Calculated properties

CaMnS3 (space group P63mc) by MACE-MPA-0 (machine-learned potential) -> volume 20.1 Å³ per atom
Ta3V7Si6 (space group P-62m) by PBE -> volume 14.1 Å³ per atom
SnSiGe2 (space group R3m) by LDA -> volume 24.2 Å³ per atom
NiPb3P4 (nickel lead phosphide) (space group I-42m), 4 GPa by PBE -> volume 24.5 Å³ per atom